r²SCAN gives Cd substituting for Zn (site 2 of 2) in Zr4NiZn3 [P4/mmm] (1 in 12) an a of 3.289 angstrom, a c-axis length of 13.34 angstrom, a mean dopant–neighbour distance over the 8 closest atoms of 2.947 angstrom and a relative change in volume per atom of 1.184 %.
PBEsol gives Al incorporated on the Ni sublattice (site 1 of 5) in Fe3Ni5 [R3m, No. 160] (20% Al substitution) an a of 2.502 angstrom, a c-axis length of 48.34 angstrom, a mean dopant–neighbour distance over the 12 closest atoms of 2.507 angstrom and a relative change in volume per atom of 2.267 %.
r2SCAN+D3(BJ) gives Se incorporated on the S sublattice in LuSBr [Pmmn, No. 59] (substituted fraction x = 1/8) an a of 3.937 angstrom, a b of 5.293 angstrom, a c-axis length of 8.019 angstrom, a mean dopant–neighbour distance over the 4 closest atoms of 2.757 angstrom and a relative change in volume per atom of 0.597 %.
r²SCAN predicts that potassium calcium bromide (KCaBr3) [R-3, No. 148] has an a of 7.625 angstrom and a c-axis length of 21.60 angstrom.
HSE06 gives Cd incorporated on the Hg sublattice in HgZn2S3 [Pmm2, No. 25] (25% Cd substitution) an a of 3.931 angstrom, a b of 11.85 angstrom, a c-axis length of 5.605 angstrom, a mean dopant–neighbour distance over the 4 closest atoms of 2.523 angstrom and a relative change in volume per atom of -0.127 %.
r²SCAN gives Ta incorporated on the Nb sublattice in lithium niobite (LiNbO2) [R3m, No. 160] (substituted fraction x = 1/13) an a of 2.895 angstrom, a c-axis length of 15.91 angstrom, a mean dopant–neighbour distance over the 6 closest atoms of 2.114 angstrom and a relative change in volume per atom of -0.012 %.
r²SCAN predicts that Na incorporated on the Li sublattice in LiLaC2N4 [P21/m, No. 11] (substituted fraction x = 1/4) has an a of 5.468 angstrom, a b of 3.824 angstrom, a c-axis length of 10.16 angstrom, a mean dopant–neighbour distance over the 4 closest atoms of 2.314 angstrom and a relative change in volume per atom of 1.897 %.
r²SCAN predicts that Co2AgAl [P-6m2, No. 187] has an a of 2.708 angstrom, a c-axis length of 8.404 angstrom, a crystallographic density D_x of 7.864 g/cm3, an average distance from each atom to its closest neighbor of 2.553 angstrom and a closest atom–atom distance of 2.501 angstrom.
r²SCAN predicts that Ti incorporated on the Sn sublattice in chalcopyrite zinc tin arsenide [I-42d, No. 122] (substituted fraction x = 1/8) has an a of 5.855 angstrom, a c-axis length of 11.68 angstrom, a mean dopant–neighbour distance over the 4 closest atoms of 2.487 angstrom and a relative change in volume per atom of -1.048 %.
r2SCAN+D3(BJ) gives ordered Ga0.5Al0.5Se0.5S0.5 [P3m1, No. 156] an a of 3.670 angstrom and a c-axis length of 7.943 angstrom.
r2SCAN+rVV10 gives SiTe [R-3m] an a of 3.857 angstrom and a c-axis length of 23.98 angstrom.
rVV10 predicts that P incorporated on the N sublattice in CuH6N2Br [C2/c, No. 15] (substituted fraction x = 1/12) has an a of 6.963 angstrom, a b of 12.72 angstrom, a c-axis length of 5.731 angstrom, a mean dopant–neighbour distance over the 3 closest atoms of 1.423 angstrom and a relative change in volume per atom of 2.419 %.
r²SCAN gives Si incorporated on the Ga sublattice in In2GaAl3As6 [P1, No. 1] (substituted fraction x = 1/4) an a of 4.114 angstrom, a b of 8.244 angstrom, a c-axis length of 9.182 angstrom, a mean dopant–neighbour distance over the 4 closest atoms of 2.415 angstrom and a relative change in volume per atom of 0.218 %.
r²SCAN predicts that Au incorporated on the Co sublattice in MnCoPdNi [P42/mmc, No. 131] (substituted fraction x = 1/8) has an a of 3.756 angstrom, a c-axis length of 7.348 angstrom, a mean dopant–neighbour distance over the 12 closest atoms of 2.692 angstrom and a relative change in volume per atom of 1.299 %.
HSE06 predicts that Zn11CdS2Se10 [R3, No. 146] (well-separated dopants) has an a of 13.93 angstrom, a c-axis length of 19.77 angstrom and a minimum Cd–Cd separation of 6.475 angstrom.
r²SCAN predicts that In incorporated on the Ga sublattice in La5Ga2 [C2/c, No. 15] (substituted fraction x = 1/8) (remark: doubtful: the cells may differ in a second way, such as a distortion that only some of them made, so their differences needn't come from the stated change) has an a of 10.65 angstrom, a b of 15.42 angstrom and a c-axis length of 6.837 angstrom.
HSE06 predicts that Te incorporated on the Y sublattice in scheelite-type yttrium orthovanadate (substituted fraction x = 1/4) has an a of 5.048 angstrom, a c-axis length of 11.25 angstrom, a mean dopant–neighbour distance over the 8 closest atoms of 2.413 angstrom and a relative change in volume per atom of 1.647 %.
r²SCAN predicts that Sc4NiCu3 [P4/mmm, No. 123] has an a of 3.198 angstrom, a c-axis length of 12.98 angstrom, a crystallographic density D_x of 5.368 g/cm3, an average distance from each atom to its closest neighbor of 2.774 angstrom and a closest atom–atom distance of 2.742 angstrom.
r²SCAN gives Ta incorporated on the Zr sublattice (site 1 of 2) in HfZr6In [P-6m2, No. 187] (8.33% Ta substitution) an a of 6.356 angstrom, a c-axis length of 5.134 angstrom, a mean dopant–neighbour distance over the 12 closest atoms of 3.151 angstrom and a relative change in volume per atom of -1.749 %.
r²SCAN gives Fe3Pt2Ni7 [P-4m2] an a of 3.625 angstrom and a c-axis length of 10.77 angstrom.
Measurements on AuSn4 (η, PtSn4 type, Aea2) find a density of 9.2 g/cm³. r²SCAN predicts that AuSn4 [I41/a, No. 88] has an a of 6.347 angstrom, a c-axis length of 13.00 angstrom, a crystallographic density D_x of 8.520 g/cm3, an average distance from each atom to its closest neighbor of 2.911 angstrom and a closest atom–atom distance of 2.911 angstrom.
r²SCAN predicts that Te incorporated on the Sb sublattice (site 4 of 5) in Al6AsSb5 [Cm, No. 8] (substituted fraction x = 1/30) has an a of 18.72 angstrom, a b of 4.332 angstrom, a c-axis length of 8.612 angstrom, a mean dopant–neighbour distance over the 4 closest atoms of 2.755 angstrom and a relative change in volume per atom of 0.186 %.
r²SCAN predicts that Ti substituting for Nb in HfNbCS [P-6m2] (1 in 8) has an a of 3.348 angstrom, a c-axis length of 11.70 angstrom, a mean dopant–neighbour distance over the 3 closest atoms of 2.214 angstrom and a relative change in volume per atom of -0.482 %.
r²SCAN predicts that Al incorporated on the Sn sublattice in CaSn2S3 [I4/mmm, No. 139] (substituted fraction x = 1/10) has an a of 4.073 angstrom, a c-axis length of 17.36 angstrom, a mean dopant–neighbour distance over the 6 closest atoms of 2.579 angstrom and a relative change in volume per atom of -0.963 %.